- reactant adduct in the vapor-phase protolysis step WO(NH2)3F + NH3 → WO(NH2)4 + HF, multiplicity: singlet: ωB97X-D3(BJ) d(W–F) for the bond broken by the reaction 1.99 Å, Mayer bond index of the W-F bond that the reaction cleaves 0.75, d(H–N) for the bond broken by the reaction 1.01 Å, Mayer bond index of the H-N bond that the reaction cleaves 0.96, W–N distance (bond formed in the reaction) 2.35 Å, Mayer bond order of the W–N bond formed in the reaction 0.37
- activated complex through which WH3(O)F and SiH4 exchange ligands in the gas phase to form WH4(O) and SiH3F, on the singlet surface: ωB97X-V length of the W-F bond being cleaved 2.10 Å, Mayer bond index of the breaking W···F bond 0.39, length of the Si-H bond being cleaved 1.74 Å, Mayer bond index of the breaking Si···H bond 0.45, bond-forming W···H distance 1.83 Å, Mayer's bond order for the nascent tungsten-hydrogen bond 0.49
- reactant adduct in the vapor-phase protolysis step WOF4 + CH3CH2OH → WO(CH3CH2O)F3 + HF, multiplicity: singlet: ωB97X-D3(BJ) d(W–F) for the bond broken by the reaction 1.87 Å, Mayer bond index of the W-F bond that the reaction cleaves 0.98, d(H–O) for the bond broken by the reaction 0.97 Å, Mayer bond index of the H-O bond that the reaction cleaves 0.95, W–O distance (bond formed in the reaction) 2.34 Å, Mayer bond order of the W–O bond formed in the reaction 0.26
- post-reaction complex for the gas-phase ligand metathesis W(CH3)2F4 + Al(CH3)3 → W(CH3)3F3 + Al(CH3)2F, multiplicity: singlet: ωB97X-D3(BJ) d(W–F) for the bond broken by the reaction 2.15 Å, Mayer bond index of the W-F bond that the reaction cleaves 0.40, d(Al–C) for the bond broken by the reaction 3.39 Å, Mayer bond index of the Al-C bond that the reaction cleaves 0.00, W–C distance (bond formed in the reaction) 2.17 Å, Mayer bond order of the W–C bond formed in the reaction 1.13
- WF6 + GeH2 → W(GeH2F)F5 (insertion, gas phase): ωB97X-D3(BJ) W···F distance for the cleaved bond in the product 3.58 Å, Mayer's bond order for the ruptured tungsten-fluorine bond in the reaction product 0.03, new W–Ge bond length in the product 2.60 Å, W–Ge Mayer bond order in the product (new bond) 0.90, new Ge–F bond length in the product 1.74 Å, Ge–F Mayer bond order in the product (new bond) 0.93
- homogeneous gas-phase protolytic reaction between WClF5 and HCl producing WCl2F4 and HF: ωB97X-D3(BJ) R_W–F (reacting bond in reactant 1) 1.84 Å, first-reactant Mayer bond order for the W–F bond that undergoes reaction 1.09, q(W) (Hirshfeld, reactant 1) 0.91 e, internuclear distance of the reacting H–Cl bond in the second reactant 1.28 Å, H–Cl Mayer bond order in the second reactant (reacting bond) 0.99